DFT results

crystal  method  shortest interatomic distance across the interface [Å]  interface dipole potential [eV]
P4132 Ta3Al2C(100) on Aea2 Si2CN4(100)  r2SCAN+rVV10  1.49  -0.62
ZrSi(010) on orthorhombic BaTiO3(100)  r2SCAN+rVV10  1.79  0.22
Co2FeGa(110) on BP(110)  r2SCAN+rVV10  2.08  -0.64
Ti6Ge5(010) on Gd2O3(110)  r2SCAN+rVV10  1.86  2.33